First-principles data

Task: estimate the ωB97M-V/C-PCM//B3LYP-D4 result for borosilicate glass B-O scission by OH⁻ (aqueous, cluster model B(OH)F-OSi(OH)3) (extra explicit waters: 3, etchant: 1 M, mechanism: associative) (remark: this method missed its lab check; the change with temperature is unreliable).
Answer: log10 of the Eyring rate per bond in s⁻¹ (80 °C, 1 mol/L of etchant) 3.3

Q: What does rev-vdW-DF2 give for the reaction SiH3OC(CF3)(CHC(CF3)(O))* → hfac* + SiH3* on Cu(111) (hfac: hexafluoroacetylacetonate) (remark: not checked against measurements)?
A: The reaction energy (each species adsorbed separately) is 0.11 eV.

Task: estimate the harmonic transition-state theory on rev-vdW-DF2 result for the elementary step IrCl(CO)3* + H* → Ir(CO)3* + HCl* on Al/Ir-terminated IrAl(110) (remark: this method missed its lab check on barriers; an earlier saddle may be higher).
Answer: log10 of the forward rate constant in s⁻¹ (200 °C, per site at unit coverages) 3.6, log10 of the forward rate constant in s⁻¹ (300 °C, per site at unit coverages) 5.4, log10 of the forward rate constant in s⁻¹ (400 °C, per site at unit coverages) 6.6 and log10 of the backward rate constant in s⁻¹ (300 °C, per site at unit coverages) 10.7

Task: estimate the DFT (r2SCAN) result for an O atom (bonded to 2 Ga and 1 Zn; 1.77 Å from the defect) at interstitial H (charge -1; as a hydroxyl; nearest metals Ga at 2.5 Å, Ga at 2.7 Å, In at 2.8 Å, Ga at 3.2 Å and Zn at 3.2 Å) in amorphous InGaZnO4 (remark: not checked against measurements; a learned potential made the glass; it may ionize in a larger cell; metals trap two of the electrons, and in HSE06 such forms are almost never as stable as charge +1; includes a lasting rearrangement of the glass; without the cell's charged background, about 0.2 eV higher per unit of positive charge; with the core hole its sign may differ).
Answer: initial-state O 1s binding-energy shift (relative to its element's mean in the defect-free film) 0.75 eV and initial-state O 1s binding-energy shift (relative to the same atom without the defect) 0.45 eV

Task: estimate the LAK on r2SCAN geometries result for Ge (Fd-3m) with C on 0.463% of the Ge sites (2.0×10²⁰ cm⁻³) (periodic array of neutral dopants, at the undoped r2SCAN lattice, no spin-orbit coupling, conduction band edge taken at L) (remark: not checked against measurements).
Answer: band velocity relative to the undoped band's (corrected for the array's band folding, conduction band, at the level that one electron per dopant would reach) 0.96, spectral weight kept by the unfolded band (conduction band, at the level that one electron per dopant would reach) 86 %, share of the band on C (conduction band, at the level that one electron per dopant would reach) 2.1 % and share of the band on the replaced atom before doping (conduction band, at the level that one electron per dopant would reach) 0.5 %

Task: estimate the scalar-relativistic Hartree-Fock result for the isolated neutral Na–Zr diatomic system (lowest electronic state found, relative to the separated-atom limit) (remark: not checked against measurements).
Answer: interaction energy (1.8 Å apart) 5.233 eV, interaction energy (2 Å apart) 3.005 eV, interaction energy (2.2 Å apart) 1.787 eV, interaction energy (2.4 Å apart) 1.067 eV, interaction energy (2.6 Å apart) 0.628 eV and interaction energy (2.8 Å apart) 0.324 eV

Task: estimate the r2SCAN+rVV10 on rescaled r2SCAN geometries result for interstitial H in TaN [P-6m2] (under 1 bar of H2, if no compound forms) (remark: not checked against measurements).
Answer: log10 of the solubility in H atoms per host atom (100 °C) -17.4, log10 of the solubility in H atoms per host atom (400 °C) -11.4 and log10 of the solubility in H atoms per host atom (800 °C) -8.7

Task: estimate the DD-PBE0 on HSE06 geometries result for a carbon interstitial (C_{i}) in beta-silicon nitride [P6_3/m] (charge +1, spin 1/2, about C1 symmetry, nucleus: Si with 4 N at 1.70 to 1.73 Å, 2.54 Å from the atom with the most spin).
Answer: net spin on the atom (in its Voronoi cell) 0.023 electrons

Task: estimate the PBE0-D3(BJ)//ωB97X-D3(BJ) result for the gas-phase electron-impact dissociative ionization La(CF3)2 + e⁻ → La(CF3)⁺ (rearranged) + CF3 + 2e⁻ (remark: not checked against measurements; the neutral has a lower form).
Answer: thermochemical threshold energy at 0 K 6.79 eV

Q: What does RPA@PBEsol//r2SCAN+rVV10 give for AlCl3 on a Si0.5Ge0.5(100) slab with Si-bound OH and Ge-bound H on each dimer, on alternating sides of the row (adsorbed without dissociation, 0.82/nm²) (remark: not checked against measurements; one random arrangement of the alloy; counts from the monomer, though the vapour can be largely dimers)?
A: The adsorption energy (negative if bound) is -1.75 eV.

Q: What does DFT (LDA) give for Ti-site-substituted TiO2 of α-PbO2 type containing 1 C per 8-formula-unit cell (stress σ = 0) (remark: the same calculation in r2SCAN+rVV10 missed its lab check; these methods wrongly put other TiO2 phases below rutile; the α-PbO2-type cell's phonons weren't tested)?
A: The energy relative to the rutile phase is 18.3 meV per formula unit.

Q: What does PBE0-D3(BJ) on r2SCAN+rVV10 geometries give for one Kr atom in a-SiBCN containing 8 at.% H (Si28B24N54C8H10 cell) (at the bottleneck of one simulation cell, in a ring of 3 Si, 4 B, 1 C and 6 N atoms, centered 1.44 Å from the nearest atom of the unperturbed glass, shortest contact Kr–H 2.46 Å) (remark: not checked against measurements; the glass is a bond-switching model; bonds of the glass change)?
A: The barrier to permeation (highest point of the easiest path through the glass, relative to the free gas) is 3.10 eV and the barrier to diffusion (highest point of the easiest path through the glass, relative to the lowest site) is 3.53 eV.

Task: estimate the B2GP-PLYP-D3(BJ)//ωB97X-D3(BJ) result for BH(OH2) → BH + H2O (gas phase) (remark: not checked against measurements; a structure keeps a stray imaginary mode; the neutral has a lower form).
Answer: bond dissociation energy at 0 K 0.30 eV

Task: estimate the harmonic transition-state theory on optB88-vdW//rev-vdW-DF2 result for the loss of one H atom from adsorbed CH3C(C)NH2 to the Rh(111) surface, leaving CH3C(C)NH* and H* (remark: the same calculation in rev-vdW-DF2 missed its lab check on barriers).
Answer: log10 of the forward rate constant in s⁻¹ (200 °C) 4.3, log10 of the forward rate constant in s⁻¹ (300 °C) 6.0, log10 of the forward rate constant in s⁻¹ (400 °C) 7.2 and log10 of the backward rate constant in s⁻¹ (300 °C, per site at unit coverages) 5.5

Q: What does r2SCAN+rVV10 give for Hf-alloyed SrTiO3 perovskite with 1 Hf on the Ti sublattice per 4 formula units (film orientation: (110), biaxial strain: -2%, SG: P1, axes: pseudocubic, a ≤ b) (remark: not checked against measurements; for one orientation of the dopants; omits the quantum motion that keeps real SrTiO3 non-polar; includes local shifts around the defects)?
A: The mean polar displacement of Ti along a is 0.053 Å, the mean polar displacement of Ti along b is 0.051 Å and the mean polar displacement of Ti along c is 0.006 Å.

Q: What does DFT (r2SCAN) give for wurtzite ZnO with Mg on 50% of the cation sites ((0001) film at -2% biaxial strain, one quasi-random Zn24Mg24O48 cell, single domain) (remark: the same calculation in r2SCAN+rVV10 missed its lab check)?
A: The piezoelectric constant d33,f of a clamped film (along its normal) is 5.06 pm/V.

Q: What does LAK + Boltzmann transport with a constant relaxation time give for AlB2-type YB2 [P6/mmm] (r2SCAN structure) (remark: the same calculation in r2SCAN missed its lab check on Hall coefficients for a constant mean free path; the mean Hall coefficient's sign depends on the scattering that is assumed)?
A: The ordinary weak-field Hall coefficient at 295 K (negative if electron-like) (field along a) is 1.59 ×10⁻¹⁰ m³/C, the ordinary weak-field Hall coefficient at 295 K (negative if electron-like) (field along c) is -0.715 ×10⁻¹⁰ m³/C and the ordinary weak-field Hall coefficient at 295 K (negative if electron-like) (averaged over directions) is 0.823 ×10⁻¹⁰ m³/C.

Task: estimate the hybrid DFT (HSE06) result for a pair made of a vacancy on the gallium sublattice and gallium-site boron (V_{Ga}–B_{Ga}) in gallium nitride (charge 0, spin 3/2, about C1 symmetry, nucleus: N with 3 Ga at 1.92 to 1.93 Å, 3.61 Å from the atom with the most spin).
Answer: net p spin on the atom (in its PAW sphere) 0.519 electrons

Q: What does DD-r2SCAN give for interstitial Ga in β-Ga2O3 [C2/m] (net spin 1 μB at charge +2 and 0 μB at charge +1) (remark: one charge is never the lowest (negative U); the host also self-traps holes; such values missed their lab check)?
A: The vertical emission energy if radiative (hole capture at charge +1) is 2.93 eV and the vertical photoionization energy (hole release from charge +2) is 5.43 eV.

Task: estimate the rev-vdW-DF2 on r2SCAN+rVV10 geometries result for the reaction P-O + HCl → P-Cl + H-O of one molecule with one P-O bond in Si32P4O74 model of phosphosilicate glass with one phosphorus atom per eight silicon atoms (P–O scission at a site chosen as representative, 1.57 Å bond, target P bound to 4 O, leaving-group O shared by 1 P and 1 Si with a bridging angle of 134°) (remark: not checked against measurements; the glass is a bond-switching model).
Answer: energy of the molecule beside the bond before it reacts (relative to the free gas and the empty glass) -0.38 eV

Task: estimate the HSE06 on r2SCAN geometries result for a hydroxyl's O at an O vacancy holding two H (charge +2) in amorphous InGaZnO_x (In/Ga/Zn molar ratio 5/1/6) (remark: such values missed their lab check; a learned potential made the glass; some sites include a lasting rearrangement of the glass).
Answer: size of the quadrupole coupling C_Q of ¹⁷O (mean over 4 sites) 3.40 MHz, size of the quadrupole coupling C_Q of ¹⁷O (lowest of 4 sites) 2.72 MHz, size of the quadrupole coupling C_Q of ¹⁷O (highest of 4 sites) 3.77 MHz and scatter (1σ) of the size of the quadrupole coupling C_Q of ¹⁷O (over 4 sites) 0.48 MHz

Q: What does hybrid DFT (HSE06) give for silicon-site yttrium (Y_{Si}) in 4H-silicon carbide (lowest-energy structure taken separately for each charge) (remark: the spin is unsure; not checked against measurements)?
A: The relaxation volume (charge +1, Fermi level at the valence band top) is 13.4 Å³, the relaxation volume (charge +1, Fermi level at the conduction band bottom) is 13.8 Å³, the slope of the formation energy with tensile biaxial strain in the (001) plane (charge +1, Fermi level at the valence band top) is -425 meV/%, the slope of the formation energy with tensile strain under uniaxial stress along [100] (charge +1, Fermi level at the valence band top, minimum over orientations) is -175 meV/% and the slope of the formation energy with tensile strain under uniaxial stress along [100] (charge +1, Fermi level at the valence band top, maximum over orientations) is -165 meV/%.

Q: What does B2GP-PLYP-D3(BJ)//ωB97X-D3(BJ) give for dissociative ionization of gaseous OsO2F2 into OsO2F + F⁺ + 2 e⁻ by electron impact (remark: not checked against measurements)?
A: The thermochemical threshold energy at 0 K is 20.76 eV.

Task: estimate the DFT (r2SCAN) result for an O atom (bonded to 1 In and 2 Zn; 3.81 Å from the defect) at interstitial H (charge -1; as a hydroxyl; nearest metals Zn at 2.3 Å, Zn at 2.5 Å, Zn at 2.6 Å, In at 2.7 Å and Zn at 3.0 Å) in amorphous In-Zn-O with In:Zn = 1:3 (remark: such values missed their lab check; a learned potential made the glass; it may ionize in a larger cell; metals trap two of the electrons, and in HSE06 such forms are almost never as stable as charge +1).
Answer: quadrupole coupling C_Q of ¹⁷O 3.69 MHz and field-gradient asymmetry η 0.56

Task: estimate the RPBE//rev-vdW-DF2 result for the loss of one H atom from adsorbed CH2CH(CH)O to the Ir(211) surface, leaving CHCH(CH)O* and H* (remark: not checked against measurements).
Answer: reaction energy (each species adsorbed separately) -0.43 eV

Task: estimate the DFT (r2SCAN) result for an isolated 0.62 nm thick (111) slab of nickel disilicide [Fm-3m] (6 atomic planes, both surfaces ending in Si 0.78 Å above the adjacent Ni plane as cut).
Answer: relaxed interlayer spacing (layers 1 and 2 from the top) 0.694 Å, relaxed interlayer spacing (layers 2 and 3 from the top) 0.696 Å and relaxed interlayer spacing (layers 3 and 4 from the top) 1.632 Å

Task: estimate the DD-PBE0 on r2SCAN geometries result for an extra In atom in amorphous SiOₓ with x = 1.5 (charge +1, mean over cells) (remark: not checked against measurements; the glass is a bond-switching model).
Answer: barrier to migrate 10 Å from its lowest site 1.48 eV

Task: estimate the HSE06 on r2SCAN+rVV10 geometries result for polar o-Hf0.5Zr0.5O2 with 3.12% of the cations replaced by Ca and 1.56% of the O sites left vacant as compensation (epitaxially strained to the (001) plane of the polar phase at -2% biaxial strain, in its own lowest-energy orientation, single Zr16Hf15CaO63 SQS) (remark: not checked against measurements).
Answer: computed band gap (counting any defect levels) 5.16 eV

Q: What does rev-vdW-DF2 give for the dissociation of adsorbed NH3 into adsorbed NH2 and H on Ru(0001) with 1.9 preadsorbed Cp ligands per nm² (in-plane cell area 1.59 nm²) (remark: not checked against measurements)?
A: The reaction energy (each species adsorbed separately) is -0.40 eV.

Task: estimate the PBEsol on r2SCAN+rVV10 geometries result for an unsupported 5-cation-layer (111) slab cleaved from ferroelectric o-ZrO2 (Pca21) (top and bottom surfaces each with 4 adsorbed HF per 46 Å² cell, polar direction c) (remark: not checked against measurements; includes the effect of the field from its faces' net charge).
Answer: excess energy per surface area (mean of both faces, relative to the crystal and free HF at 0 K) -0.825 J/m², energy relative to the bulk monoclinic (P21/c) phase and free HF at 0 K -183.3 meV per cation and energy change from the bare film (per HF taken up, negative if favorable) -1.511 eV

Q: What does DD-RSH-CAM give for oxygen-site sulfur (S_{O}) in disilicon dinitride oxide [Cmc2_1]?
A: The emission width at 300 K (electron capture at charge +1) is 0.72 eV.

Q: What does r2SCAN-D4//PBE0-D3(BJ) give for the gas-phase reaction Co(SiH3)(CO)4 → Co(SiH3)(CO)3 + CO (remark: this method missed its lab check)?
A: The bond dissociation enthalpy at 298 K is 168.5 kJ/mol.